Simulation summary

Q: What does PBEsol give for NbAgS$_3$ (R$\bar{3}$, rhombohedral) (R3 atomic arrangement with 38% mixed pairs)?
A: The relative energy vs. R3c ordering is -41.88 meV per atom.

Q: What does WC give for GaAlO3 (R-3) (remark: doubtful: it includes the strain energy of another functional's geometry)?
A: The relative energy vs. R3c ordering is 14.47 meV per atom.